DFT results

Crystal & Symmetry & System & Theory & Remark & Migration barrier [eV] \\
\hline
Ru & P63/mmc & jump of one solute Al atom into a neighboring Ru vacancy, 2.64 Å jump with fractional vector 0.33, 0.67, 0.5 & RPBE & not checked against measurements & 0.79 \\
Ta & Im-3m & jump of one solute Co atom into a neighboring Ta vacancy, 2.86 Å jump with fractional vector 0.5, 0.5, 0.5 & RPBE & not checked against measurements & 0.93 \\
Rh & Fm-3m & jump of one host Rh atom into a neighboring Rh vacancy, 2.69 Å jump with fractional vector 0, 0.5, 0.5 & r2SCAN meta-GGA & not checked against measurements & 1.83 \\
dizirconium silicide (Zr2Si) & I4/mcm & migration of a lattice Zr atom into a neighboring V_Zr site, jump distance 3.17 Å, fractional displacement (0.18, 0.18, -0.5) & r2SCAN meta-GGA & not checked against measurements; not relaxed in its magnetic state & 1.77 \\
tungsten (W) & Im-3m & vacancy-mediated jump of one Cu solute atom into an adjacent vacant W site, jump distance 2.74 Å, fractional displacement (0.5, 0.5, 0.5) & RPBE & not checked against measurements & 0.47 \\
aluminum (Al) & Fm-3m & vacancy-mediated jump of one Sb solute atom into an adjacent vacant Al site, jump distance 2.83 Å, fractional displacement (0, 0.5, 0.5) & r2SCAN meta-GGA & not checked against measurements & 0.37 \\
Mo & Im-3m & jump of one solute Ta atom into a neighboring Mo vacancy, 2.73 Å jump with fractional vector 0.5, 0.5, 0.5 & r2SCAN meta-GGA & not checked against measurements & 1.42 \\